First-principles data

- orthorhombic BaSbO₂At (#63): HSE06 theoretical smallest direct gap 3.57 eV, theoretical SOC-corrected band gap 2.80 eV, theoretical direct band gap with SOC 2.99 eV